r²SCAN+rVV10 gives a lone Mn adatom at a step of Ag(100) whose edge runs along a close-packed row an energy at the lower step edge relative to the terrace of -0.395 eV.

r²SCAN+rVV10 gives a single Au adatom at an A step (with a square microfacet) of Hf(0001) (remark: the slab's magnetism may be an artefact) an energy at the lower step edge relative to the terrace of -0.479 eV.

PBEsol predicts that a single Au adatom at an A step (with a square microfacet) of Ti(0001) has an energy at the lower step edge relative to the terrace of -0.375 eV.

r²SCAN+rVV10 gives an isolated Zn adatom at the A-type step (square microfacet) of Co(0001) an energy at the lower step edge relative to the terrace of -0.449 eV.

PBEsol predicts that a lone Ru adatom at a step of V(110) whose edge runs along a close-packed row has an energy at the lower step edge relative to the terrace of -0.788 eV.

r²SCAN+rVV10 gives an isolated Zr adatom at the B-type step (triangular microfacet) on Rh(111) (remark: the slab's magnetism may be an artefact) an energy at the lower step edge relative to the terrace of -0.814 eV.

r²SCAN+rVV10 predicts that a single Pt adatom at a B step (with a triangular microfacet) of Mg(0001) (remark: the adatom is metastable, as it's lower once it enters or rearranges the surface) has an energy at the lower step edge relative to the terrace of -1.135 eV.

PBEsol predicts that a single Co adatom at a B step (with a triangular microfacet) of Ru(0001) has an energy at the lower step edge relative to the terrace of -0.583 eV.